Simulation summary

bare W(110), (cyclopentadienyl)tris(dimethylamido)zirconium adsorbed on a full inhibitor layer of aniline (bound by aniline → C6H6N* + ½ H2; 2.0 per nm²), less one molecule per cell,, 1.48 nm² cell, gas at 10 Pa by transition-state theory on optB88-vdW//r2SCAN+rVV10 (remark: not checked against measurements; with estimated vibrations) -> log10 of the equilibrium site occupancy (fraction of sites) by the intact molecule at 250 °C, neglecting reactions -6.2
amorphous SiO2 with 4.1 OH per nm², trimethylaluminium adsorbed, 1.45 nm² cell, gas at 10 Pa by transition-state theory on optB88-vdW//r2SCAN+rVV10 (remark: not checked against measurements; one patch of a glass that a learned potential made; the slab has a lower form) -> log10 of the equilibrium site occupancy (fraction of sites) by the intact molecule at 250 °C, neglecting reactions -4.3
bare Mo(110), bis(ethylbenzene)molybdenum adsorbed on a full inhibitor layer of aniline (bound by aniline → C6H6N* + ½ H2; 2.6 per nm²), 1.54 nm² cell, gas at 10 Pa by transition-state theory on optB88-vdW//r2SCAN+rVV10 (remark: not checked against measurements; a structure isn't fully relaxed; with estimated vibrations) -> log10 of the equilibrium site occupancy (fraction of sites) by the intact molecule at 250 °C, neglecting reactions -4.9
pristine (100) surface of TiN, tricarbonyl(trimethylenemethane)ruthenium adsorbed on a full inhibitor layer of benzotriazole (bound by benzotriazole → C6H4N3* + ½ H2; 5.0 per nm²), less one molecule per cell,, 1.78 nm² slab cell, gas phase at 10 Pa by transition-state theory on optB88-vdW//r2SCAN+rVV10 (remark: not checked against measurements; with estimated vibrations) -> log10 of the equilibrium site occupancy (fraction of sites) by the intact molecule at 250 °C, neglecting reactions -9.0
amorphous Si3N4 with 4.3 NH2 and 4.3 NH per nm², trihydrido(trimethylamine)aluminium adsorbed, 1.16 nm² cell, gas at 10 Pa by transition-state theory on ωB97M-V//r2SCAN+rVV10 (remark: not checked against measurements; one patch of a glass that a learned potential made; the slab has a lower form) -> log10 of the equilibrium site occupancy (fraction of sites) by the intact molecule at 250 °C, neglecting reactions -3.1
clean ruthenium (0001) surface, tricarbonyl(trimethylenemethane)ruthenium adsorbed on a full inhibitor layer of hexanethiol (bound by HexSH → C6H13S* + ½ H2; 5.7 per nm²), less one molecule per cell,, 1.57 nm² slab cell, gas phase at 10 Pa by transition-state theory on r2SCAN+rVV10 (remark: not checked against measurements; with estimated vibrations) -> log10 of the equilibrium site occupancy (fraction of sites) by the intact molecule at 250 °C, neglecting reactions -8.8
Cu₂O(100) with 5.6 bridging OH/nm² (model of native copper oxide), bis(ethylcyclopentadienyl)ruthenium adsorbed on a full inhibitor layer of acetylacetone (enol) (bound by Hacac + OH* → C5H7O2* + H2O; 2.8 per nm²), less one molecule per cell,, 1.43 nm² slab cell, gas phase at 10 Pa by transition-state theory on optB88-vdW//r2SCAN+rVV10 (remark: not checked against measurements; with estimated vibrations) -> log10 of the equilibrium site occupancy (fraction of sites) by the intact molecule at 250 °C, neglecting reactions -4.5
OH-terminated amorphous HfO₂ (6.7 OH nm⁻²), (cyclopentadienyl)tris(dimethylamido)hafnium adsorbed on a full inhibitor layer of 2,2,6,6-tetramethyl-3,5-heptanedione (enol) (bound by Hthd + OH* → C11H19O2* + H2O; 1.7 per nm²), 1.19 nm² slab cell, gas phase at 10 Pa by transition-state theory on HSE06-D3(BJ)//r2SCAN+rVV10 (remark: not checked against measurements; one patch of a glass that a learned potential made; with estimated vibrations) -> log10 of the equilibrium site occupancy (fraction of sites) by the intact molecule at 250 °C, neglecting reactions -8.6
clean copper (111) surface, (cyclopentadienyl)tris(dimethylamido)hafnium adsorbed on a full inhibitor layer of hexafluoroacetylacetone (enol) (bound by Hhfac → C5HO2F6* + ½ H2; 2.7 per nm²), less one molecule per cell,, 1.48 nm² slab cell, gas phase at 10 Pa by transition-state theory on rev-vdW-DF2//r2SCAN+rVV10 (remark: not checked against measurements; the inhibitors move aside, over an unknown barrier; with estimated vibrations) -> log10 of the equilibrium site occupancy (fraction of sites) by the intact molecule at 250 °C, neglecting reactions -7.4
OH-terminated amorphous Al₂O₃ (7.2 OH nm⁻²), MoCl5 adsorbed on a full inhibitor layer of CF3C2H4SH (bound by CF3C2H4SH + OH* → C3H4SF3* + H2O; 2.7 per nm²), less one molecule per cell,, 1.11 nm² slab cell, gas phase at 10 Pa by transition-state theory on r2SCAN+rVV10 (remark: not checked against measurements; one patch of a glass that a learned potential made; the slab has a lower form; with estimated vibrations) -> log10 of the equilibrium site occupancy (fraction of sites) by the intact molecule at 400 °C, neglecting reactions -1.5
hydroxylated m-ZrO₂(1̄11), bridging OH coverage 4.5 nm⁻², H2O adsorbed on a full inhibitor layer of butanal (bound by butanal + H* → C4H9O*; 3.0 per nm²), 1.33 nm² slab cell, gas phase at 10 Pa by transition-state theory on HSE06-D3(BJ)//r2SCAN+rVV10 (remark: r2SCAN+rVV10 missed its lab check on layers' densities and losses) -> log10 of the equilibrium site occupancy (fraction of sites) by the intact molecule at 250 °C, neglecting reactions -1.4
Si(100)-(2×1), with one Cl on each dimer atom, AsH3 adsorbed, 1.18 nm² cell, gas at 10 Pa by transition-state theory on rev-vdW-DF2//r2SCAN+rVV10 (remark: not checked against measurements) -> log10 of the equilibrium site occupancy (fraction of sites) by the intact molecule at 250 °C, neglecting reactions -9.1